Computed values

Cd2Ir3Zr2 (R-3m), -2.4% [1-100] uniaxial strain by rMS-RPBEl => DOS within ~0.2 eV of E_F 0.505 states/eV per atom
CuSi (Immm), at 5 GPa by HSE06 => DOS within ~0.2 eV of E_F 0.191 states/eV per atom, avg. Fermi velocity v_F 10.04 10⁵ m/s
V6GeAs (Pm-3) by rVV10 => DOS within ~0.2 eV of E_F 1.151 states/eV per atom
Ta2Ti2CN (P3m1) by PBEsol => DOS within ~0.2 eV of E_F 0.669 states/eV per atom, Drude plasma energy ħω_p averaged over directions 2.880 eV, ab-plane unscreened plasma frequency 2.713 eV, intraband plasma energy for polarisation parallel to the c axis 3.188 eV, directionally averaged resistivity–mean free path product 14.05 10⁻¹⁶ Ω m², ρ_0λ within the basal plane 15.42 10⁻¹⁶ Ω m²
Hg3Na2KSbP (R3m), in the KNa2Au3SbP lattice by PBEsol => DOS within ~0.2 eV of E_F 0.609 states/eV per atom
Pt2Nb (Immm) by TM => DOS within ~0.2 eV of E_F 0.533 states/eV per atom, avg. Fermi velocity v_F 6.243 10⁵ m/s
MoSi2-type AlAu2 (I4/mmm), (001) plane strained biaxially by +1%, remaining dimensions unchanged by HSE12 => DOS within ~0.2 eV of E_F 0.204 states/eV per atom, avg. Fermi velocity v_F 13.50 10⁵ m/s, E_strain 2.997 meV per atom, direction-averaged in-plane stress σ_ip (positive for tension) 2.880 GPa
Nb2ZrHfSi2 (I4mm) by LDA (VWN) => DOS within ~0.2 eV of E_F 0.490 states/eV per atom
Ag4PtPd4 (I4/mmm), -2% [001] uniaxial strain by PBEsol => DOS within ~0.2 eV of E_F 0.512 states/eV per atom, E_strain 1.334 meV per atom, axial stress under uniaxial loading (tensile positive) -1.434 GPa
MnNiCu2 (I-4m2) by LAK => DOS within ~0.2 eV of E_F 0.366 states/eV per atom, avg. Fermi velocity v_F 6.364 10⁵ m/s, spin polarization around the Fermi energy -23.28 %, largest single-site spin moment (m_max) 3.806 μ_B
Nb4SiCN2 (Pmm2) by rev-vdW-DF2 (remark: doubtful: the average over energy may be far from the value at the Fermi level itself, and can even change the other way) => DOS within ~0.2 eV of E_F 0.446 states/eV per atom
RuV2NbN4 (P3m1) by PBEsol => DOS within ~0.2 eV of E_F 0.559 states/eV per atom, G_H 189.4 GPa, aggregate Young's modulus Y (VRH) 479.5 GPa, second-order elastic constant C11 537.9 GPa, second-order elastic constant C12 204.1 GPa, second-order elastic constant C13 215.2 GPa